DFT results

formula; space group; method; result; experiment
RbI2Cl; R3m; r2SCAN+rVV10; "ρ 4.05 g cm⁻³; cohesive energy Ec 2.32 eV/atom"; -
Bi2PoSe2; R-3m; r2SCAN+rVV10; "ρ 8.23 g cm⁻³; energy above the lowest-energy combination of other phases 77 meV/atom; cohesive energy Ec 2.87 eV/atom"; -
lithium tetrahydroborate; F-43m; rev-vdW-DF2; "ρ 0.73 g cm⁻³; energy above the lowest-energy combination of other phases 63 meV/atom"; LiBH4 (orthorhombic, Pnma): density 0.66 g/cm³
CsCuCd2Te3; Ama2; r2SCAN+rVV10; "ρ 5.59 g cm⁻³; energy above the lowest-energy combination of other phases 71 meV/atom; cohesive energy Ec 2.72 eV/atom"; -
niobium monotelluride; Pmmn; r2SCAN+rVV10; "ρ 7.91 g cm⁻³; energy above the lowest-energy combination of other phases 457 meV/atom; cohesive energy Ec 4.69 eV/atom; electronic density of states at the Fermi level N(EF) 0.06 per eV per atom"; -
Ti3MoC4; Pm-3m; r2SCAN meta-GGA; "ρ 5.90 g cm⁻³; cohesive energy Ec 7.03 eV/atom; electronic density of states at the Fermi level N(EF) 0.33 per eV per atom"; -
CdZn3O4; Pmn21; r2SCAN+rVV10; "ρ 6.11 g cm⁻³; energy above the lowest-energy combination of other phases 33 meV/atom; cohesive energy Ec 3.77 eV/atom"; -
sodium cyanamide; C2/m; r2SCAN+rVV10; "ρ 2.27 g cm⁻³; energy above the lowest-energy combination of other phases -164 meV/atom; cohesive energy Ec 4.52 eV/atom"; -
Ca3SiBr; P3m1; r2SCAN meta-GGA; "ρ 2.38 g cm⁻³; cohesive energy Ec 3.21 eV/atom"; -
thallium borohydride; P4/nmm; r2SCAN meta-GGA; "ρ 5.11 g cm⁻³; energy above the lowest-energy combination of other phases 4 meV/atom; cohesive energy Ec 3.02 eV/atom"; -
SrAl2ThO6; R32; r2SCAN meta-GGA; "ρ 7.26 g cm⁻³; cohesive energy Ec 6.73 eV/atom"; -
NaAuTe; Cmcm; r2SCAN+rVV10; "ρ 6.84 g cm⁻³; energy above the lowest-energy combination of other phases 37 meV/atom; cohesive energy Ec 3.03 eV/atom"; -
Ti2AlO; P6_3/mmc; r2SCAN meta-GGA; "ρ 4.50 g cm⁻³; energy above the lowest-energy combination of other phases 64 meV/atom; cohesive energy Ec 5.55 eV/atom; electronic density of states at the Fermi level N(EF) 0.60 per eV per atom"; -
tin ditelluride; P3m1; r2SCAN meta-GGA; "ρ 6.25 g cm⁻³; energy above the lowest-energy combination of other phases 38 meV/atom; cohesive energy Ec 2.74 eV/atom; electronic density of states at the Fermi level N(EF) 0.07 per eV per atom"; -
Cu3Be2H; I4/mmm; r2SCAN meta-GGA; "ρ 6.56 g cm⁻³; energy above the lowest-energy combination of other phases 159 meV/atom; cohesive energy Ec 3.52 eV/atom; electronic density of states at the Fermi level N(EF) 0.25 per eV per atom"; -
La4SnSe3; Pm-3m; r2SCAN+rVV10; "ρ 6.29 g cm⁻³; cohesive energy Ec 5.51 eV/atom; electronic density of states at the Fermi level N(EF) 0.474 per eV per atom"; -
PtAu; R-3m; r2SCAN meta-GGA; "ρ 19.96 g cm⁻³; energy above the lowest-energy combination of other phases 24 meV/atom; cohesive energy Ec 4.53 eV/atom; electronic density of states at the Fermi level N(EF) 0.47 per eV per atom"; -
Na2H(OH); Pm; DFT (PBEsol); ρ 1.81 g cm⁻³; -
DyHgPb; P-62m; r2SCAN meta-GGA; "ρ 11.87 g cm⁻³; energy above the lowest-energy combination of other phases 125 meV/atom; electronic density of states at the Fermi level N(EF) 0.57 per eV per atom"; -
Th2Pd2S; I4/mmm; r2SCAN+rVV10; "ρ 10.73 g cm⁻³; energy above the lowest-energy combination of other phases 2 meV/atom; cohesive energy Ec 6.30 eV/atom; electronic density of states at the Fermi level N(EF) 0.36 per eV per atom"; -
Na7Al3O8; P-1; r2SCAN+rVV10; "ρ 2.71 g cm⁻³; energy above the lowest-energy combination of other phases -10 meV/atom; cohesive energy Ec 4.73 eV/atom"; -
Ca2LuAgSe4; Cmmm; r2SCAN+rVV10; "ρ 5.78 g cm⁻³; energy above the lowest-energy combination of other phases 20 meV/atom; cohesive energy Ec 4.70 eV/atom"; -
Cd3Se2Br2; Pmc2_1; r2SCAN+rVV10; "ρ 4.99 g cm⁻³; energy above the lowest-energy combination of other phases 64 meV/atom; cohesive energy Ec 2.57 eV/atom"; -
Cs3H(SH)2; Amm2; r2SCAN meta-GGA; "ρ 3.52 g cm⁻³; energy above the lowest-energy combination of other phases 69 meV/atom; cohesive energy Ec 2.61 eV/atom"; -